Calculated properties

| Compound | Space group | Theory | Result |
|---|---|---|---|
| C15H13BrN2 | P-1, triclinic | r2SCAN+rVV10 | shortest C–H bond length 1.08 Å; shortest C–N bond length 1.32 Å; C–C nearest-neighbor distance 1.39 Å; shortest C–Br bond length 1.91 Å |
| Cs2Ce2TiS6 | C2/m | r2SCAN+rVV10 | shortest Ti–S bond length 2.49 Å; shortest Ce–S bond length 2.82 Å; shortest Cs–S bond length 3.44 Å |
| YPaS4 | C2/m, monoclinic | r2SCAN+rVV10 | shortest Pa–S bond length 2.60 Å; shortest Y–S bond length 2.73 Å |
| Y6Ge2AsSe3 | C2/m, monoclinic | r2SCAN+rVV10 | shortest Y–Ge bond length 2.82 Å; shortest Y–As bond length 2.87 Å; shortest Y–Se bond length 2.95 Å |
| FeC3O3S | P-1, triclinic | r2SCAN+rVV10 | shortest C–O bond length 1.14 Å; shortest Fe–C bond length 1.76 Å; S–S nearest-neighbor distance 2.02 Å |
| SrTcTeO6 | P312 | r²SCAN | shortest Te–O bond length 1.94 Å; shortest Tc–O bond length 2.02 Å; shortest Sr–O bond length 2.53 Å |
| Ti2Ir3In | P4/mmm | r²SCAN | shortest Ti–Ir bond length 2.63 Å; shortest Ir–In bond length 2.90 Å |
| Li2AgAs | P6_3/mmc, hexagonal | r²SCAN | shortest Ag–As bond length 2.59 Å; shortest Li–As bond length 2.61 Å |
| CsLaHgTe3 | Cmcm, orthorhombic | r2SCAN+rVV10 | shortest Hg–Te bond length 2.81 Å; shortest La–Te bond length 3.22 Å; shortest Cs–Te bond length 3.81 Å |
| Sr10CuFe4O20 | I4/m, tetragonal | r2SCAN+U | shortest Fe–O bond length 1.85 Å; shortest Cu–O bond length 2.00 Å; shortest Sr–O bond length 2.42 Å |
| CaCuZn3 | Cmcm | r²SCAN | Cu–Cu nearest-neighbor distance 2.47 Å; shortest Cu–Zn bond length 2.51 Å; Zn–Zn nearest-neighbor distance 2.52 Å; shortest Ca–Zn bond length 3.00 Å |
| LaZnIn4 | P21/m | r²SCAN | shortest Zn–In bond length 2.71 Å; In–In nearest-neighbor distance 2.96 Å; shortest La–In bond length 3.30 Å |
| Ta2Pd9Zn | P4/mmm, tetragonal | r²SCAN | shortest Ta–Pd bond length 2.67 Å; Pd–Pd nearest-neighbor distance 2.75 Å; shortest Pd–Zn bond length 2.77 Å |
| LaPd4Ag | F-43m, cubic | r²SCAN | Pd–Pd nearest-neighbor distance 2.68 Å; shortest La–Pd bond length 3.16 Å; shortest Pd–Ag bond length 3.16 Å |
| CaCuGa | Imm2, orthorhombic | r²SCAN | shortest Cu–Ga bond length 2.54 Å; shortest Ca–Cu bond length 2.99 Å; shortest Ca–Ga bond length 3.03 Å |
| Sr2AlV11O22 | Amm2, orthorhombic | r2SCAN+U | shortest Al–O bond length 1.75 Å; shortest V–O bond length 1.83 Å; shortest Sr–O bond length 2.74 Å |
| Ti4SnP2S | P-6m2 | r²SCAN | shortest Ti–P bond length 2.39 Å; shortest Ti–S bond length 2.57 Å; shortest Ti–Sn bond length 2.91 Å |
| Na4Mn3PaSe8 | R-3m | r²SCAN | shortest Mn–Se bond length 2.65 Å; shortest Pa–Se bond length 2.78 Å; shortest Na–Se bond length 2.94 Å |
| LaZn3Si2 | C2/m, monoclinic | r²SCAN | Si–Si nearest-neighbor distance 2.37 Å; shortest Zn–Si bond length 2.48 Å; shortest La–Zn bond length 3.13 Å |
| CaMg2In8 | C2/m, monoclinic | r²SCAN | shortest Mg–In bond length 3.11 Å; In–In nearest-neighbor distance 3.17 Å; shortest Ca–In bond length 3.34 Å |
| Cu3(AsO4)2 | P-1, triclinic | r²SCAN | shortest As–O bond length 1.66 Å; shortest Cu–O bond length 1.91 Å |
| RhIrCl6 | C2 | r2SCAN+rVV10 | shortest Ir–Cl bond length 2.35 Å; shortest Rh–Cl bond length 2.35 Å |
| Y3Au4Sn4 | Immm, orthorhombic | r²SCAN | shortest Au–Sn bond length 2.70 Å; shortest Y–Sn bond length 3.16 Å; shortest Y–Au bond length 3.18 Å |
| YMgAu2Ga2 | P-3m1, trigonal | r²SCAN | shortest Au–Ga bond length 2.56 Å; shortest Mg–Au bond length 2.96 Å; shortest Y–Ga bond length 3.18 Å |
| RhAuZn2 | I4/mmm, tetragonal | r²SCAN | shortest Au–Zn bond length 2.67 Å; shortest Rh–Zn bond length 2.67 Å |
| La2CuGa7 | P4mm | r²SCAN | shortest Cu–Ga bond length 2.40 Å; Ga–Ga nearest-neighbor distance 2.47 Å; shortest La–Ga bond length 3.27 Å |
| Rb2BrClF8 | Immm, orthorhombic | r²SCAN | shortest Cl–F bond length 1.82 Å; shortest Br–F bond length 1.90 Å; shortest Rb–F bond length 2.87 Å |
| Nb3P6TeO24 | R3, rhombohedral | r²SCAN | shortest P–O bond length 1.51 Å; shortest Nb–O bond length 1.94 Å; shortest Te–O bond length 2.07 Å |
| FrYTe2 | R-3m | r2SCAN+rVV10 | shortest Y–Te bond length 3.11 Å; shortest Fr–Te bond length 3.84 Å |
| Ba2GdNpO6 | Fm-3m, cubic | r2SCAN+U | shortest Np–O bond length 2.13 Å; shortest Gd–O bond length 2.26 Å; shortest Ba–O bond length 3.11 Å |
| Zr5Sn3N | P6_3/mcm, hexagonal | r²SCAN | shortest Zr–N bond length 2.36 Å; Zr–Zr nearest-neighbor distance 2.89 Å; shortest Zr–Sn bond length 2.95 Å |
| FeNi14Ru | Amm2, orthorhombic | r²SCAN | Ni–Ni nearest-neighbor distance 2.46 Å; shortest Fe–Ni bond length 2.47 Å; shortest Fe–Ru bond length 2.49 Å |